Computed values

Compound  Case  Theory  Remark  Result
amorphous ternary oxide containing indium and gallium in a mole ratio of 1 to 2  Ga atom (neighbours O at 1.85, 1.86, 1.89 and 1.91 Å; nearest metal Ga at 3.07 Å; 6.69 Å from the defect) at an O vacancy holding one H (charge 0; as H on metal; the missing O was bonded to 1 In and 2 Ga; nearest metals Ga at 1.7 Å, Ga at 1.9 Å, Ga at 3.0 Å, Ga at 3.2 Å and In at 3.3 Å)  HSE06 on r2SCAN geometries  a learned potential made the glass; it may ionize in a larger cell; this form is never the stable one in HSE06  site-projected s spin magnetisation (PAW sphere) 0.007 electrons; l = 1 projected spin population in the atom's PAW augmentation sphere 0.005 electrons; d component of the site-projected spin magnetisation (PAW sphere) 0.001 electrons
TS for Si-Ge bond breaking by H2O in the SiH$_{2}$(GeH$_{3}$)-GeH$_{3}$ cluster model of SiGe, in water  no further explicit waters, etchant at 1 mol/L, direct path with no adduct; at this point: Si-O forms, Si-Ge breaks and H transfer  ωB97M-V/SMD//B3LYP-D4  -  Si(central)–Ge(leaving) Wiberg index 0.31; central Si atomic charge (IAO) 0.72 e; IAO atomic charge on the departing Ge atom -0.27 e; Wiberg bond index of the forming Si–O bond 0.49